Simulation summary

[rev-vdW-DF2//r²SCAN+rVV10] amorphous SiO2 with 1.4 free OH per nm², etch step (*O)3SiF + HF(g) + HF(g) → (*O)2SiF2 + *OH + HF(g) (HF breaking the Si-O back bond, with a second HF as the proton's relay), at the Si that starts bonded to F at 1.58, O at 1.62, O at 1.64 and O at 1.66 Å, whose 1.66 Å bond breaks, 1.45 nm² cell (remark: not checked against measurements; one patch of a glass that a learned potential made; one site of one small amorphous model; the surface is metastable, as it has a lower form): E(separated products) − E(separated reactants) = -1.62 eV, ΔE_rxn (separated reactants → separated products, best site found) = -1.69 eV, energy of the adsorbed products relative to the separated reactants = -1.89 eV, E_des of the gaseous product = 0.27 eV